Computed values

Task: estimate the PET-MAD-S 1.6 (machine-learned potential) result for GaMgSrGe₂ (space group #119).
Answer: elastic tensor component C44 15.43 GPa, Poisson's ratio ν_H in the Hill approximation 0.302, aggregate compressional wave velocity V_P 4.090 km/s, polycrystalline shear wave velocity 2.177 km/s and Θ_D (elastic) 256.9 K

Task: estimate the MACE-MPA-0 (machine-learned potential) result for Ti₃Sc₅N₈ (space group #166).
Answer: elastic tensor component C44 161.8 GPa and Poisson's ratio ν_H in the Hill approximation 0.205

Q: What does r²SCAN give for ZnMgSiGeP₄ (space group #82)?
A: The elastic tensor component C44 is 59.32 GPa, the maximum zone-centre vibrational frequency of the computational cell is 460.1 cm⁻¹, the energy of mixing ΔE_mix (reference states: MgZnSi₂P₄ and MgZnGe₂P₄, both in space group I-4) is 1.651 meV per atom, the Poisson's ratio ν_H in the Hill approximation is 0.269, the aggregate compressional wave velocity V_P is 6.653 km/s and the polycrystalline shear wave velocity is 3.740 km/s.

Task: estimate the r²SCAN result for Al₄Fe₅W (space group #123) (remark: doubtful: it relaxed to a cell whose proportions differ from the given one's by over 8%).
Answer: elastic tensor component C44 -47.15 GPa and maximum site-projected spin moment 2.325 μ_B

Task: estimate the MACE-MPA-0 (machine-learned potential) result for Nb6WPd (space group I4/mmm).
Answer: elastic tensor component C44 36.93 GPa, Poisson's ratio ν_H in the Hill approximation 0.393, aggregate compressional wave velocity V_P 5.230 km/s, polycrystalline shear wave velocity 2.197 km/s and Θ_D (elastic) 285.0 K

Q: What does PET-OMat-S (machine-learned potential) give for MoPt2Cu (space group P4/mmm)?
A: The elastic tensor component C44 is 109.8 GPa, the Poisson's ratio ν_H in the Hill approximation is 0.303, the aggregate compressional wave velocity V_P is 4.614 km/s, the polycrystalline shear wave velocity is 2.454 km/s and the Θ_D (elastic) is 334.1 K.

Q: What does PET-OMAD-S (machine-learned potential) give for V3WAl2C2 (space group P3m1)?
A: The elastic tensor component C44 is 136.3 GPa, the Poisson's ratio ν_H in the Hill approximation is 0.227, the aggregate compressional wave velocity V_P is 6.856 km/s, the polycrystalline shear wave velocity is 4.073 km/s and the Θ_D (elastic) is 585.2 K.

Task: estimate the PET-OMat-S (machine-learned potential) result for Sr₄Te₃ (space group #166).
Answer: elastic tensor component C44 11.25 GPa, Poisson's ratio ν_H in the Hill approximation 0.286, aggregate compressional wave velocity V_P 3.048 km/s, polycrystalline shear wave velocity 1.667 km/s and Θ_D (elastic) 159.3 K

Q: What does MEAM (force field) give for Cu₅Co₂ (space group #166)?
A: The elastic tensor component C44 is 46.18 GPa, the Poisson's ratio ν_H in the Hill approximation is 0.339, the aggregate compressional wave velocity V_P is 5.184 km/s, the polycrystalline shear wave velocity is 2.559 km/s and the Θ_D (elastic) is 377.8 K.

Q: What does SevenNet-l3i5 (machine-learned potential) give for Ir₄BaSi₄ (space group #87)?
A: The elastic tensor component C44 is 56.55 GPa, the Poisson's ratio ν_H in the Hill approximation is 0.362, the aggregate compressional wave velocity V_P is 4.432 km/s, the polycrystalline shear wave velocity is 2.059 km/s and the Θ_D (elastic) is 264.3 K.

Q: What does LDA give for Ag2TlAlS4 (space group I-4)?
A: The elastic tensor component C44 is 21.90 GPa, the Poisson's ratio ν_H in the Hill approximation is 0.390, the aggregate compressional wave velocity V_P is 4.148 km/s, the polycrystalline shear wave velocity is 1.760 km/s and the Θ_D (elastic) is 210.1 K.

Task: estimate the GGA-PBEsol result for SnInPt₄Ba₂ (space group #164).
Answer: elastic tensor component C44 14.89 GPa, Poisson's ratio ν_H in the Hill approximation 0.320, aggregate compressional wave velocity V_P 3.059 km/s, polycrystalline shear wave velocity 1.575 km/s and Θ_D (elastic) 179.3 K

Task: estimate the MEAM (force field) result for Ni₃Pd (space group #123).
Answer: elastic tensor component C44 107.3 GPa, Poisson's ratio ν_H in the Hill approximation 0.316, aggregate compressional wave velocity V_P 5.466 km/s, polycrystalline shear wave velocity 2.833 km/s and Θ_D (elastic) 412.1 K

Task: estimate the r²SCAN result for MgZrN2 (space group R-3m).
Answer: elastic tensor component C44 100.6 GPa, Poisson's ratio ν_H in the Hill approximation 0.215, aggregate compressional wave velocity V_P 8.436 km/s, polycrystalline shear wave velocity 5.080 km/s and Θ_D (elastic) 742.2 K

Task: estimate the EAM (force field) result for Co3Pt3Cu (space group R3m).
Answer: elastic tensor component C44 55.84 GPa and Poisson's ratio ν_H in the Hill approximation 0.359

Task: estimate the MACE-MPA-0 (machine-learned potential) result for Ni₂Ba₃O₆ (space group #139).
Answer: elastic tensor component C44 42.58 GPa, Poisson's ratio ν_H in the Hill approximation 0.287, aggregate compressional wave velocity V_P 4.915 km/s, polycrystalline shear wave velocity 2.685 km/s and Θ_D (elastic) 354.2 K